triclinic Al2 Br1 I1 S2 (P1) / PET-OMat-S+D3(BJ) (machine-learned potential) / maximum zone-centre vibrational frequency of the computational cell: 480.5 cm^-1